formula, space group, system, experiment, method, remark, result
tetragonal germanium, "I4/mmm, #139", -, "Ge (diamond, Fd-3m): density = 5.32 g/cm³ (298 K)", r2SCAN, -, ρ_calc 4.987 g cm⁻³; mean nearest-neighbour distance 2.446 Å; cell parameter a 6.945 Å; unit cell dimension c 4.011 Å; mean Ge-site bond distance (CN = 4) 2.464 Å
cubic MgZrPdAg, "F4̄3m, #216", -, -, r2SCAN, -, ρ_calc 7.555 g cm⁻³; mean nearest-neighbour distance 2.866 Å; cell parameter a 6.619 Å; mean Pd-site bond distance (CN = 8) 2.866 Å
CaOBr, C2/m, -, -, r2SCAN, doubtful: two programs disagree under PBEsol, ρ_calc 3.358 g cm⁻³; unit cell dimension c 9.802 Å; β (conventional cell) 95.37 degrees
rhombohedral SrCdC₂N₄, "R3̄m, #166", superlattice period 1 + 1, -, PBEsol, -, ρ_calc 3.895 g cm⁻³; mean nearest-neighbour distance 1.548 Å; cell parameter a 3.733 Å; unit cell dimension c 29.68 Å; mean Cd–neighbor distance (6 nearest neighbors) 2.425 Å; mean Sr–neighbor distance (6 nearest neighbors) 2.549 Å